DFT results

Crystal	Symmetry	Functional	Real dielectric function ε_1(633 nm)	ε_2 at 633 nm
Al4Cu3PtY2	P-4m2, #115	r²SCAN	-9.7	9.9